{"compound": "rhombohedral Ba4Pd4Li3CuZn4", "space_group": "R3m, #160", "method": "PET-OMat-S (machine-learned potential)", "bulk modulus [GPa]": 36}